{"compound": "n = 2 Ruddlesden–Popper Sr3Ti2O7", "system": "(1 0 1) facet, terminated by a half layer of O, with TiO, O and Sr beneath, from the bulk band edges", "method": "HSE", "electron affinity χ [eV]": 2.5}
{"compound": "rhabdophane-type NdPO4", "system": "(21-30) facet, terminated by O (out of NdPO6), with O, NdP (out of Nd2P2O2), O, 3 O (out of NdPO6), O, O, Nd2P2O (out of Nd2P2O2) and O beneath, from the bulk band edges", "method": "r²SCAN", "remark": "4f levels left out", "electron affinity χ [eV]": 1.8}
{"compound": "Ca4Al2Si2O11", "space_group": "C2, #5", "system": "(1 0 0) facet, Ca-terminated, with a half layer of O and O beneath, from the bulk band edges", "method": "r²SCAN", "electron affinity χ [eV]": 0.3}
{"compound": "SrNiC2", "space_group": "Amm2, #38", "system": "(1 0 2) facet, terminated by 2 C, with Sr beneath, from the bulk band edges", "method": "r²SCAN", "electron affinity χ [eV]": 2.6}
{"compound": "AlCr5Se8", "space_group": "F-43m, #216", "system": "(1 1 1) facet, terminated by a half layer of Cr, with Al beneath, from the bulk band edges", "method": "HSE", "electron affinity χ [eV]": 4.3}
{"compound": "ZnBeTe2", "space_group": "Pmn2_1, #31", "system": "(1 2 2) facet, Te-terminated, with Zn2Be2Te2 beneath, from the bulk band edges", "method": "r²SCAN+rVV10", "electron affinity χ [eV]": 3.1}
{"compound": "Hf3N4", "space_group": "C2/m, #12", "system": "(2 0 1) facet, N-terminated, with Hf beneath, from the bulk band edges", "method": "r²SCAN", "electron affinity χ [eV]": 4.3}
{"compound": "BaCaGaF7", "space_group": "P2/c, #13", "system": "(0 0 1) facet, terminated by 3 F, with Ba beneath, from the bulk band edges", "method": "HSE", "electron affinity χ [eV]": 0.3}